Simulation summary

Within DFT-PBEsol, BaSrLaTaO6 (space group Cm, monoclinic) (remark: doubtful: the cell and its end members may not have kept one structure) is found to have a mixing energy relative to Ba2LaTaO6 and Sr2LaTaO6 in the C2/m structure of 4.188 meV per atom.